DFT results

When the (001) surface plane of sarabauite (CaSb10O10S6) (O termination above S, from the bulk band edges) is calculated with r2SCAN, the electron affinity χ is 3.85 eV.
We ran r²SCAN with HSE06 band edges on P on As's site in FeAs2 (Pnnm) (in the growth that favours it most) and found that its E_form (EF at midgap) is 0.20 eV.
When Ta_C in orthorhombic Si2CN4 (Aea2) is calculated with r²SCAN with HSE06 band edges (remark: further charges may be stable), the donor level (+1/0) above Ev is 3.16 eV, the donor level (+1/0) below Ec is 2.61 eV, the acceptor level (0/-1) above Ev is 3.48 eV, the acceptor level (0/-1) below Ec is 2.30 eV, the transition level (-1/-3) above Ev is 4.32 eV and the transition level (-1/-3) below Ec is 1.46 eV.
We ran r²SCAN+U on GdVO3 (Pnma) and found that its net spin moment is 1.00 μ_B/atom.